Simulation summary

GeSb<sub>2</sub>Se<sub>4</sub> in R3m | r2SCAN+rVV10 (remark: may be too low, without LO-TO splitting) | maximum phonon frequency: 217 cm-1
BiMnSe<sub>2</sub>I in C2/m, T = 300 K | r2SCAN+rVV10 | median phonon MFP for thermal transport: 11 nm | κ-weighted median phonon speed: 1.4 km s⁻¹ | median τ of heat-carrying phonons: 7.9 ps
SrV<sub>3</sub>(BO<sub>3</sub>)<sub>4</sub> in P1 | PBEsol+U (remark: signs depend on the cell's orientation) | e<sub>21</sub> component of the piezoelectric stress tensor: -0.13 C/m2 | e<sub>22</sub> component of the piezoelectric stress tensor: 0.29 C/m2 | e<sub>23</sub> component of the piezoelectric stress tensor: -0.13 C/m2 | e<sub>24</sub> component of the piezoelectric stress tensor: -0.17 C/m2 | e<sub>25</sub> component of the piezoelectric stress tensor: 0.16 C/m2 | e<sub>26</sub> component of the piezoelectric stress tensor: 0.06 C/m2
Ag<sub>2</sub>CdP<sub>2</sub>S<sub>6</sub> in C2/c, T = 300 K | r2SCAN+rVV10 | median phonon MFP for thermal transport: 38 nm | κ-weighted median phonon speed: 2.0 km s⁻¹ | median τ of heat-carrying phonons: 17 ps
Ca<sub>3</sub>CoIrO<sub>6</sub> in C2/c | r2SCAN+U | V/N: 12.0 Å3/atom
BaNd2CoS5 in I4/mcm | r²SCAN | maximum phonon frequency: 402 cm-1 | highest LO phonon frequency at Γ: 398 cm-1 | average phonon frequency: 172 cm-1 | Debye temperature Θ<sub>D</sub> based on the mean phonon frequency ⟨ω⟩: 330 K | maximum phonon gap: 69 cm-1 | energy of zero-point lattice vibrations: 32.0 meV atom⁻¹
Ti<sub>15</sub>Si<sub>9</sub>C in P6<sub>3</sub>mc | GGA-PBEsol | ρ (I ∥ a) at room temperature: 130 μΩ-cm | c-axis resistivity at room temperature: 54 μΩ-cm
ZnAlAsS in R3m | r²SCAN | 298 K rms displacement ⟨u_c²⟩^(1/2) of zinc atoms: 0.098 Å | u<sub>rms</sub> of Zn perpendicular to c at 298 K: 0.111 Å | 298 K rms displacement ⟨u_c²⟩^(1/2) of aluminum atoms: 0.091 Å | u<sub>rms</sub> of Al perpendicular to c at 298 K: 0.090 Å | 298 K rms displacement ⟨u_c²⟩^(1/2) of arsenic atoms: 0.088 Å | u<sub>rms</sub> of As perpendicular to c at 298 K: 0.085 Å
Tl2SiS3 in P-1 | r2SCAN and r2SCAN+rVV10 | ε(0): 17.8
ordered Hg<sub>0.5</sub>Cd<sub>0.5</sub>Te in P-4m2 | r2SCAN+rVV10 | average linear TEC at T = 1000 K: 4.2 ppm/K | average linear TEC at T = 1300 K: 4.2 ppm/K
SrMgSn in Pnma | r²SCAN | average phonon frequency: 131 cm-1 | Debye temperature Θ<sub>D</sub> based on the mean phonon frequency ⟨ω⟩: 251 K | maximum phonon gap: 36 cm-1 | energy of zero-point lattice vibrations: 24.3 meV atom⁻¹ | isochoric specific heat capacity (298 K): 0.312 kJ/(kg K)
AgInGeS₄ in I-4 | HSE | electronic contribution to the dielectric constant: 5.65 | RI: 2.38 | birefringence Δn: 0.011 | sub-gap reflectivity R: 0.166 | electronic contribution to the polarizability: 23.9 Å³ per formula unit